## Cl6 Ge1 K1 V1 (P312), neutral interstitial K, 27-atom supercell, referenced to the pure elements
DFT-PBEsol results
ΔE$_{f}$: -1.97 eV

## Mg6NiO8 (Fm-3m), neutral Ni-on-Mg antisite, 30-atom cell, from the pure elements
MS0 results
remark: doubtful: it includes the strain energy of another functional's geometry
ΔE$_{f}$: 3.31 eV